DFT results

| crystal | symmetry | case | theory | remark | result |
|---|---|---|---|---|---|
| Pb3Si13 | R3m | at 4 GPa | PBEsol | - | mean density of states in a window of roughly ±0.4 eV centred on EF 0.178 states/eV per atom |
| Fe13Ge3 | Pm-3m, #221 | -1.5% uniaxial strain along [110] | HSE06 | - | mean density of states in a window of roughly ±0.4 eV centred on EF 0.339 states/eV per atom; degree of spin polarisation around EF -31.16 %; largest atomic spin magnetic moment 3.087 μB |
| InGaWO6 | P-31c | - | SCAN+rVV10 | - | theoretical minimum vertical band gap 3.225 eV |
| C16H28N2S2Zn | C2 | - | rVV10 | - | incompressibility 11 GPa |
| FeAg3F7 | Cmmm, #65 | - | TPSS | - | total magnetic moment per atom 0.36 Bohr magnetons per atom |
| CS2 | Cmce, #64 | +4.5% biaxial strain in the (010) plane, other dimensions held | TASK | - | theoretical energy gap 4.35 eV |
| Ca4Bi2O | I4/mmm, #139 | +3.6% shear strain between [001] and [100] | DD-r²SCANH | - | theoretical minimum vertical band gap 1.938 eV |
| WIrCoCu | F-43m | at 2 GPa | HSE06 | - | total magnetic moment per atom 0.27 Bohr magnetons per atom |
| Os4IrCoSi2 | P-4m2 | - | PBEsol | - | c33 491.1 GPa; c44 140.9 GPa; VRH Poisson's ratio 0.348; longitudinal acoustic velocity (polycrystalline average) 5.404 km s⁻¹; polycrystalline transverse sound velocity 2.609 km s⁻¹; Debye temperature derived from elastic moduli 370.7 K |
| BiVCl6 | R-3, #148 | -2% uniaxial strain along [0001] | LDA | - | total magnetic moment per atom 0.25 Bohr magnetons per atom |
| RuNi5Cu2 | P-6m2 | at 2.5 GPa | MACE-MPA-0 (machine-learned potential) | - | V/N 11.5 Å3/atom |
| LiNbO3-type ZnGeO3 | R3c | - | PBEsol+D3 | - | directionally averaged hole effective mass (harmonic mean) 2.401 m₀ |
| ScAlCl6 | - | sheet, +0.75% biaxial strain in its plane | LDA | - | CBM effective mass 1.63 m₀ |
| Zr2Fe2GeSb | I-42d, #122 | spins alternating (001) planes | LDA | doubtful: it includes the strain energy of another functional's geometry | E − EFM (reference started ferromagnetic) 43.84 meV per Fe atom |
| Ba2Cu2Cd2S5 | C2/m, #12 | - | GAM | - | V/N 25.1 Å3/atom |
| CsSbH | C2/m, #12 | - | PET-MAD-S 1.6 (machine-learned potential) | - | Voigt–Reuss–Hill shear modulus 5.40 GPa; polycrystalline Young's modulus (Hill) 13.63 GPa; VRH Poisson's ratio 0.262; longitudinal acoustic velocity (polycrystalline average) 2.050 km s⁻¹; polycrystalline transverse sound velocity 1.165 km s⁻¹; Debye temperature derived from elastic moduli 117.3 K |